First-principles data

| formula | space group | case | method | electron affinity [eV] |
|---|---|---|---|---|
| Ti2V2GaS8 | Imm2 | (110) surface, 4.8 Å film | r2SCAN | 5.0 |
| barium monoxide | - | thin (10-10)-oriented layer, ≈8 Å thick, Ba → Sr substitution at the outermost Ba sites | HSE06 | 1.2 |
| CdZn4SeTe4(11-20) surface | R3m | 8.6 Å thin film | LDA | 3.7 |
| RbKSb2S4(100) surface | C2 | 7.6 Å thin film | PBEsol | 2.5 |
| Cs2PoCl2Br4(101) surface | I4/mmm | 12.5 Å thin film | PBEsol | 3.7 |
| SnSSe | P2/m | nanosheet, 2-layer stack | HSEsol | 5.1 |
| KCuTe(11-20) surface | P63/mmc | 11.0 Å thin film | mBEEF | 2.6 |
| BaMg2O3(100) surface | Immm | 8.9 Å thin film | HISS | 1.4 |